Calculated properties

The (100) surface plane of tapiolite FeTa<sub>2</sub>O<sub>6</sub> (4.8 Å film) was studied in r²SCAN, where its conduction band minimum below the vacuum level equals 4.81 eV.
As measured, AlAs (zincblende, F-43m) has an electron affinity of 3.5 eV (298 K). The (11-20) surface plane of wurtzite AlAs (6.0 Å film) was studied in PBE+D3(BJ)-ATM, where its conduction band minimum below the vacuum level equals 4.44 eV.
Within r2SCAN+D4, the (11-20) surface plane of ordered In<sub>0.5</sub>Al<sub>0.5</sub>Sb (No. 156) (8.9 Å film) is found to have a conduction band minimum below the vacuum level of 3.86 eV.
The (11-20) surface plane of ordered Zn<sub>0.5</sub>Cd<sub>0.5</sub>Se (No. 160) (4.1 Å film) was studied in PBEsol, where its conduction band minimum below the vacuum level equals 3.68 eV.
A free-standing 2D crystal of palladium sulfide PdS<sub>2</sub> was studied in HSEsol, where its conduction band minimum below the vacuum level equals 4.14 eV.
The (11-20) surface plane of indium aluminum oxide InAlO<sub>3</sub> (No. 160) (9.7 Å film) was studied in r²SCAN, where its conduction band minimum below the vacuum level equals 4.00 eV.
Within PBE+D3(BJ), a free-standing 2D crystal of BiSbSe<sub>2</sub>Te (No. 160) (2 layers) is found to have a conduction band minimum below the vacuum level of 4.73 eV.
Experiment gives Al2O3 (amorphous) an electron affinity of 3 eV. The (001) surface of theta-Al2O3 (C2/m) (16.4 Å film) was studied in PBEsol, where its conduction band minimum below the vacuum level equals 3.78 eV.